First-principles data

Task: estimate the r2SCAN+rVV10 result for a rutile TiO₂ supercell (16 formula units) with 1 Zn and 2 Ta substituting for Ti atoms (lowest-energy arrangement identified, zero stress, space group Cm (No. 8)) (remark: not checked against measurements; the rutile cell can't hold a distortion that may lower it).
Answer: O contribution to the valence band maximum 0.98, fraction of Ti character at the bottom of the conduction band 0.89, fraction of O character at the bottom of the conduction band 0.05 and fraction of Ta character at the bottom of the conduction band 0.05

Task: estimate the r2SCAN+rVV10 result for CaTiO₃ (perovskite, 8 f.u. cell, 2 Bi in place of Ca, 2 Sc in place of Ti) (one SQS supercell relaxed to zero stress, P1 symmetry) (remark: not checked against measurements).
Answer: O contribution to the valence band maximum 0.80, Bi contribution to the valence band maximum 0.17, fraction of Ti character at the bottom of the conduction band 0.92 and fraction of O character at the bottom of the conduction band 0.06

Q: What does r2SCAN+rVV10 give for perovskite BaZrO₃ with 1 Ga and 1 Nb both substituting for Zr per 8 formula units (most stable configuration found, cell and ions fully relaxed, C2/m symmetry) (remark: not checked against measurements; its symmetry isn't settled)?
A: The O contribution to the valence band maximum is 0.99, the fraction of Nb character at the bottom of the conduction band is 0.52, the fraction of Zr character at the bottom of the conduction band is 0.36 and the fraction of O character at the bottom of the conduction band is 0.10.

Q: What does r2SCAN+rVV10 give for perovskite SrZrO3 with 1 W for Zr and 1 Sr vacancy in 8 formula units (lowest arrangement found, stress-free, space group P1) (remark: not checked against measurements)?
A: The O contribution to the valence band maximum is 0.96, the fraction of W character at the bottom of the conduction band is 0.59, the fraction of Zr character at the bottom of the conduction band is 0.21 and the fraction of O character at the bottom of the conduction band is 0.18.

Q: What does r2SCAN+rVV10 give for a (111)-oriented CaTiO₃/CaZrO₃ perovskite superlattice (P21/c phase, 1/1 cation-layer periodicity, no external stress) (remark: not checked against measurements)?
A: The O contribution to the valence band maximum is 0.96, the fraction of Ti character at the bottom of the conduction band is 0.76, the fraction of Zr character at the bottom of the conduction band is 0.16 and the fraction of O character at the bottom of the conduction band is 0.05.

Q: What does r2SCAN+rVV10 give for rock-salt MgO:Y with 4 Y substituting for Mg and 2 Mg vacancies, 16 formula units (lowest-energy configuration found, zero stress, space group C2) (remark: not checked against measurements)?
A: The O contribution to the valence band maximum is 0.96, the fraction of Y character at the bottom of the conduction band is 0.88 and the fraction of O character at the bottom of the conduction band is 0.10.